Computed values

When the etch step (*N)2(*NH)SiH + HF(g) → (*N)2(*NH)SiF + H2(g) (HF replacing H) on β-Si3N4(0001) surface with 6.0 Si-H and 6.0 NH groups per nm² (1.50 nm² cell) is calculated with r2SCAN+rVV10 (remark: this method missed its lab check on barriers), the reaction barrier measured from the adsorbed initial state is 1.61 eV, the relative TS energy (separated reactants = 0) is 1.09 eV and the energy barrier for the back reaction from the adsorbed product complex is 2.77 eV.

We ran harmonic transition-state theory on optB88-vdW//rev-vdW-DF2 on Cl loss from Ti(CH3)Cl3* to give Ti(CH3)Cl2* and Cl* on Si-terminated C49-TiSi2(021) (a axis shortest, b axis longest) (remark: the same calculation in rev-vdW-DF2 missed its lab check on barriers; an adsorbed state has a lower form, perhaps behind a barrier; DFT didn't follow the whole path) and found that its log10(k_f/s⁻¹) at 200 °C is 10.8, its log10(k_f/s⁻¹) at 300 °C is 11.0 and its log10(k_f/s⁻¹) at 400 °C is 11.2.